Calculated properties

Formula & Space group & Theory & Average electron effective mass [m_0] \\
\hline
H$_3$LiO$_2$ & C2/m & r2SCAN+D3(BJ) & 0.55 \\